Calculated properties

harmonic transition-state theory on optB88-vdW//rev-vdW-DF2 gives the reaction MoCp(CO)2(NO)* → MoCp(CO)2* + NO* on Mo(321) precovered with 1.8 (Cp) per nm² (surface cell area 1.67 nm²) (remark: the same calculation in rev-vdW-DF2 missed its lab check on clean surfaces' barriers; the saddle has no imaginary mode on a rigid slab; may be too fast, as any rise to the separated fragments isn't counted) a log10 of the reaction probability per collision from the gas (300 °C, if the layer doesn't block it) of 0.0.